Calculated properties

DFT (PBEsol) run on Si₅Ge₃ (P-43m, no. 215), external pressure of 1 GPa finished: atomic volume = 20.7 Å3/atom
DFT (PBE) run on SrBaHf2O6 (P4/mmm) finished: atomic volume = 14.7 Å3/atom
SevenNet-0 (machine-learned potential) run on Co₂Ni₃Cu₃ (P4mm, no. 99), under biaxial strain of -1% in the (110) plane finished: atomic volume = 11.1 Å3/atom
DFT (PBE) run on Ta₄Ge₃C (Pm, no. 6) finished: atomic volume = 16.4 Å3/atom